DFT results

At the r²SCAN+rVV10 level, CaAg2SiSe4 (I222) (remark: without LO-TO splitting) shows a highest zone-center phonon of 412 cm-1.